Relaxed structures from a DFT study of the reaction MoO2Cl2* → MoO2Cl* + Cl* on Mo(321) precovered with 7.2 CO per nm²

They can include metastable forms and reference structures, such as a clean host or a free molecule. Learned potentials proposed many of the starting structures, and made any amorphous part.

A slab (C8Mo66O8), relaxed in rev-vdW-DF2 with the first 30 atoms held:
82
Lattice="9.9571 0 0 -1.9914 11.1768 0 0 0 25" pbc="T T F"
Mo 0 0 6
Mo 7.966 1.863 6
Mo 5.974 3.726 6
Mo 3.983 5.588 6
Mo 1.991 7.451 6
Mo 0 9.314 6
Mo 2.987 0.532 6.841
Mo 0.996 2.395 6.841
Mo 8.961 4.258 6.841
Mo 6.97 6.121 6.841
Mo 4.978 7.983 6.841
Mo 2.987 9.846 6.841
Mo 5.974 1.065 7.683
Mo 3.983 2.927 7.683
Mo 1.991 4.79 7.683
Mo 0 6.653 7.683
Mo 7.966 8.516 7.683
Mo 5.974 10.379 7.683
Mo 8.961 1.597 8.525
Mo 6.97 3.46 8.525
Mo 4.978 5.322 8.525
Mo 2.987 7.185 8.525
Mo 0.996 9.048 8.525
Mo -0.996 10.911 8.525
Mo 3.983 0.266 9.366
Mo 1.991 2.129 9.366
Mo 0 3.992 9.366
Mo 7.966 5.854 9.366
Mo 5.974 7.717 9.366
Mo 3.983 9.58 9.366
Mo 6.941 0.807 10.19
Mo 4.976 2.642 10.197
Mo 3.001 4.508 10.197
Mo 1.016 6.376 10.183
Mo -0.972 8.237 10.199
Mo 6.965 10.109 10.208
Mo 0.036 1.328 11.018
Mo 0.021 10.646 11.042
Mo 8.018 3.183 11.053
Mo 6.018 5.015 11.066
Mo 4.043 6.919 11.077
Mo 2.04 8.787 11.097
Mo 3 1.835 11.904
Mo 1.06 3.716 11.927
Mo -0.972 5.571 11.894
Mo 6.983 7.391 11.877
Mo 4.983 9.307 11.875
Mo 3.006 11.159 12.032
Mo 7.992 0.545 12.679
Mo 2.109 6.088 12.665
Mo 0.07 7.951 12.672
Mo 7.941 9.763 12.701
Mo 5.953 2.414 12.776
Mo 4.019 4.236 12.756
Mo 8.974 3.042 13.542
Mo 5.029 6.612 13.485
Mo 6.97 4.743 13.554
Mo 3.063 8.613 13.638
Mo 0.731 10.287 13.563
Mo 0.806 1.046 13.681
Mo 2.049 3.487 14.236
Mo 5.972 9.094 14.228
Mo 3.893 1.622 14.281
Mo 7.954 7.202 14.345
Mo -0.016 5.468 14.412
C 7.145 11.041 14.414
C 7.188 2.376 14.527
C 1.758 7.051 14.506
C 2.572 10.564 14.506
Mo 6.569 0.09 14.676
C -0.69 8.764 14.713
C 0.804 1.828 15.544
O -0.176 9.611 15.465
O 4.674 0.237 15.613
O 1.305 6.751 15.638
O 6.506 10.709 15.56
O 7.122 1.886 15.702
C 8.688 4.895 15.912
C 6.888 7.563 16.032
O 0.753 2.172 16.665
O 8.1 4.562 16.863
O 6.357 7.669 17.067
